Computed values

elementary step SiHCl3* → SiCl3* + H* on the Si termination of TaSi2(10-12) at 17.7 nm⁻² Ta precoverage, 1.53 nm² cell; harmonic transition-state theory on optB88-vdW//rev-vdW-DF2 (remark: the same calculation in rev-vdW-DF2 missed its lab check on clean surfaces' barriers; an adsorbed state may be short-lived; it may split as it lands; the layer has a lower arrangement that the search missed; the surface itself rearranges; the path may rise further; only an estimate, as no saddle converged; may be too fast, as any rise to the separated fragments isn't counted); log10(k_f/s⁻¹) at 200 °C 8.9; log10(k_f/s⁻¹) at 300 °C 9.4; log10(k_f/s⁻¹) at 400 °C 9.9
the reaction N2O* → N2* + O* on Mo(110) precovered with 1.8 CH2CHCHCH2 per nm², 1.12 nm² cell; harmonic transition-state theory on r2SCAN+rVV10//rev-vdW-DF2 (remark: the same calculation in rev-vdW-DF2 missed its lab check on clean surfaces' barriers; the layer rearranges into a higher form than its reference, and a lower one may exist; an adsorbed state may be short-lived; it may split as it lands; the layer has a lower arrangement that the search missed; no saddle, as the path falls straight to the products); log10(k_f/s⁻¹) at 200 °C 13.0; log10(k_f/s⁻¹) at 300 °C 13.1; log10(k_f/s⁻¹) at 400 °C 13.1